Simulation summary

Ti2Mo3S10 in P3m1, anion: S
functional: r²SCAN
energy change on hydrolysis to give H2S: -0.62 eV per H₂O